DFT results

| Compound | Case | Functional | Remark | Result |
|---|---|---|---|---|
| a free-standing (111) film of 6 cation layers cut from polar orthorhombic (Pca21) Hf0.5Zr0.5O2 | polar axis c, Hf and Zr in alternate planes, with 1 × (OH⁻ added on the positive face and H⁺ added on the negative face), doped with 2 Y for Hf and 1 O vacancy per 45 Å² cell, dopants in the middle layers | PBEsol on r²SCAN+rVV10 geometries | not checked against measurements; the doped film is only metastable | doping reaction energy (reactant: bixbyite Y₂O₃, by-product: monoclinic HfO₂) 0.283 eV per Y |
| freestanding (001)-oriented antipolar Pbca HfO₂ thin film with a thickness of 6 cation layers | orientation given for a 10.0 × 5.2 × 5.0 Å bulk cell, uncapped, yttrium doping in the outermost cation plane, 2 Y in place of Hf with 1 oxygen vacancy per 52 Å² cell | PBEsol on r²SCAN+rVV10 geometries | not checked against measurements | doping reaction energy (reactant: bixbyite Y₂O₃, by-product: monoclinic HfO₂) -0.258 eV per Y; Δ(E_vac,near − E_vac,far) on doping (faces near to and far from the dopants) -1.26 eV |
| isolated TiO₂(101) slab of 6 cation layers cleaved from bulk anatase (I41/amd) | 2x1 cell, bare film, Y-doped at 1 Ti sites with 1 interstitial H, cell area 39 Å², dopants in the 2nd cation layer | PBEsol on r²SCAN+rVV10 geometries | not checked against measurements | solution energy (taking up bixbyite Y2O3 and H2O and giving off rutile TiO2) 0.501 eV per Y; Δ(E_vac,near − E_vac,far) on doping (faces near to and far from the dopants) -0.20 eV |